First-principles data

crystal, system, theory, remark, integrated s spin density within the atom's PAW sphere [electrons], n_p↑ − n_p↓ within the atomic PAW sphere [electrons], d spin density integrated over the atom's PAW sphere [electrons]
amorphous InGaZnO4, "In atom (neighbours O at 2.09, 2.17, 2.25, 2.26 and 2.50 Å; nearest metal Zn at 3.22 Å; 2.15 Å from the defect) with the most spin in its sphere at an O vacancy with one H 4.1 Å away (charge 0; as H on metal; the missing O was bonded to 2 In, 1 Ga and 1 Zn; the metals nearest to the vacant site are In at 1.9 Å, In at 2.1 Å, Zn at 2.2 Å, Ga at 3.3 Å and Ga at 3.4 Å)", HSE06 on r²SCAN geometries, a learned potential made the glass; it may ionize in a larger cell; this form is never the stable one in HSE06, 0.136, 0.076, 0.007
"indium gallium oxide (amorphous, 1 In per 5 Ga)", "Ga atom (neighbours O at 1.81, 1.87, 1.88 and 1.89 Å; nearest metal Ga at 2.95 Å; 4.23 Å from the defect) at an O vacancy holding one H (charge 0; as H on metal; the missing O was bonded to 3 Ga; nearest metals Ga at 1.8 Å, Ga at 2.1 Å, Ga at 2.1 Å, In at 3.2 Å and Ga at 3.4 Å)", LAK on r²SCAN geometries, a learned potential made the glass; it may ionize in a larger cell; this form is never the stable one in HSE06, 0.004, 0.003, 0.000
amorphous Ga-Zn oxide (Ga:Zn = 1:5), "Zn atom (neighbours O at 1.97, 1.99 and 2.03 Å; nearest metal Zn at 2.54 Å; 4.5 Å from the defect) with the most spin in its sphere at an O vacancy holding one H (charge 0; as H on metal; the missing O was bonded to 2 Ga and 1 Zn; nearest metals Ga at 1.9 Å, Ga at 2.1 Å, Zn at 2.5 Å, Zn at 2.8 Å and Zn at 2.8 Å)", r2SCAN, a learned potential made the glass; it may ionize in a larger cell; this form is never the stable one in HSE06, 0.083, 0.056, 0.008
amorphous In-Ga oxide (In:Ga = 1:2), "In atom (neighbours O at 2.05, 2.10, 2.12, 2.19 and 2.28 Å; nearest metal Ga at 3.05 Å; 2.29 Å from the defect) at an O vacancy with one H 3.7 Å away (charge 0; as H on metal; the missing O was bonded to 3 Ga; the metals nearest to the vacant site are Ga at 1.7 Å, In at 2.2 Å, In at 2.3 Å, In at 3.0 Å and Ga at 3.4 Å)", LAK on r²SCAN geometries, a learned potential made the glass; this form is never the stable one in HSE06, 0.005, 0.004, 0.005